First-principles data

Task: estimate the r²SCAN result for SnPb$_3$S$_8$ (R$\bar{3}$) (remark: doubtful: the cell and its end members may not have kept one structure).
Answer: energy of mixing from PbS2 and SnS2 in the Pa-3 structure -0.491 meV/atom